When the InP/In₀.₇₅Ga₀.₂₅As₀.₀₆₂₅P₀.₉₃₇₅ heterojunction grown on InP(001) is calculated with HSE06 with spin–orbit coupling, the conduction band lineup (In₀.₇₅Ga₀.₂₅As₀.₀₆₂₅P₀.₉₃₇₅ measured from InP) is 0.023 eV, the valence band lineup (InP measured from In₀.₇₅Ga₀.₂₅As₀.₀₆₂₅P₀.₉₃₇₅) is -0.118 eV, the calculated energy gap of InP is 1.384 eV and the calculated energy gap of In₀.₇₅Ga₀.₂₅As₀.₀₆₂₅P₀.₉₃₇₅ is 1.289 eV.

When the GaSb/Cd₀.₆₂₅Mg₀.₃₇₅S₀.₂₅Se₀.₁₈₇₅Te₀.₅₆₂₅ heterojunction grown on GaSb(110) is calculated with HSE06 with spin–orbit coupling (remark: this method failed a lab check: barrier for electrons), the conduction band lineup (Cd₀.₆₂₅Mg₀.₃₇₅S₀.₂₅Se₀.₁₈₇₅Te₀.₅₆₂₅ measured from GaSb) is -0.059 eV.

When the Si₁₋ₓSnₓ (x = 0.03125)/Si₁₋ₓGeₓ (x = 0.53125) heterojunction grown on Si₀.₅Ge₀.₅(001) is calculated with HSE06 with spin–orbit coupling, the conduction band lineup (Si₀.₄₆₈₇₅Ge₀.₅₃₁₂₅ measured from Si₀.₉₆₈₇₅Sn₀.₀₃₁₂₅) is 0.397 eV, the valence band lineup (Si₀.₉₆₈₇₅Sn₀.₀₃₁₂₅ measured from Si₀.₄₆₈₇₅Ge₀.₅₃₁₂₅) is -0.256 eV, the calculated energy gap of Si₀.₉₆₈₇₅Sn₀.₀₃₁₂₅ is 0.824 eV and the calculated energy gap of Si₀.₄₆₈₇₅Ge₀.₅₃₁₂₅ is 0.965 eV.

We ran HSE06 with spin–orbit coupling on the CdSe₁₋ₓTeₓ (x = 0.9375)/HgₓZn₁₋ₓTe (x = 0.4375) heterojunction grown on CdTe(001) and found that its conduction band lineup (Hg₀.₄₃₇₅Zn₀.₅₆₂₅Te measured from CdSe₀.₀₆₂₅Te₀.₉₃₇₅) is -0.246 eV, its valence band lineup (CdSe₀.₀₆₂₅Te₀.₉₃₇₅ measured from Hg₀.₄₃₇₅Zn₀.₅₆₂₅Te) is -0.349 eV, its calculated energy gap of CdSe₀.₀₆₂₅Te₀.₉₃₇₅ is 1.199 eV and its calculated energy gap of Hg₀.₄₃₇₅Zn₀.₅₆₂₅Te is 0.604 eV.

We ran HSE06 with spin–orbit coupling on the InₓAl₁₋ₓAs (x = 0.375)/In₀.₀₆₂₅Ga₀.₉₃₇₅As₀.₃₇₅Sb₀.₆₂₅ heterojunction grown on InP(001) and found that its conduction band lineup (In₀.₀₆₂₅Ga₀.₉₃₇₅As₀.₃₇₅Sb₀.₆₂₅ measured from In₀.₃₇₅Al₀.₆₂₅As) is -0.147 eV, its valence band lineup (In₀.₃₇₅Al₀.₆₂₅As measured from In₀.₀₆₂₅Ga₀.₉₃₇₅As₀.₃₇₅Sb₀.₆₂₅) is -0.855 eV, its calculated energy gap of In₀.₃₇₅Al₀.₆₂₅As is 1.611 eV and its calculated energy gap of In₀.₀₆₂₅Ga₀.₉₃₇₅As₀.₃₇₅Sb₀.₆₂₅ is 0.609 eV.

When the InₓAl₁₋ₓP (x = 0.3125)/In₀.₁₂₅Al₀.₈₇₅As₀.₄₃₇₅P₀.₅₆₂₅ heterojunction grown on AlAs₀.₈₇₅P₀.₁₂₅(001) is calculated with HSE06 with spin–orbit coupling, the conduction band lineup (In₀.₁₂₅Al₀.₈₇₅As₀.₄₃₇₅P₀.₅₆₂₅ measured from In₀.₃₁₂₅Al₀.₆₈₇₅P) is -0.015 eV, the valence band lineup (In₀.₃₁₂₅Al₀.₆₈₇₅P measured from In₀.₁₂₅Al₀.₈₇₅As₀.₄₃₇₅P₀.₅₆₂₅) is -0.112 eV, the calculated energy gap of In₀.₃₁₂₅Al₀.₆₈₇₅P is 2.107 eV and the calculated energy gap of In₀.₁₂₅Al₀.₈₇₅As₀.₄₃₇₅P₀.₅₆₂₅ is 1.979 eV.

When the GaSb/AlP₁₋ₓSbₓ (x = 0.875) heterojunction grown on GaSb(001) is calculated with HSE06 with spin–orbit coupling, the conduction band lineup (AlP₀.₁₂₅Sb₀.₈₇₅ measured from GaSb) is 0.296 eV, the valence band lineup (GaSb measured from AlP₀.₁₂₅Sb₀.₈₇₅) is 0.504 eV, the calculated energy gap of GaSb is 0.589 eV and the calculated energy gap of AlP₀.₁₂₅Sb₀.₈₇₅ is 1.390 eV.

When the Al₀.₉₃₇₅Ga₀.₀₆₂₅As₀.₆₈₇₅P₀.₃₁₂₅/In₀.₁₂₅Al₀.₃₁₂₅Ga₀.₅₆₂₅P heterojunction grown on GaAs(001) is calculated with HSE06 with spin–orbit coupling, the conduction band lineup (In₀.₁₂₅Al₀.₃₁₂₅Ga₀.₅₆₂₅P measured from Al₀.₉₃₇₅Ga₀.₀₆₂₅As₀.₆₈₇₅P₀.₃₁₂₅) is 0.069 eV, the valence band lineup (Al₀.₉₃₇₅Ga₀.₀₆₂₅As₀.₆₈₇₅P₀.₃₁₂₅ measured from In₀.₁₂₅Al₀.₃₁₂₅Ga₀.₅₆₂₅P) is -0.126 eV, the calculated energy gap of Al₀.₉₃₇₅Ga₀.₀₆₂₅As₀.₆₈₇₅P₀.₃₁₂₅ is 1.924 eV and the calculated energy gap of In₀.₁₂₅Al₀.₃₁₂₅Ga₀.₅₆₂₅P is 1.866 eV.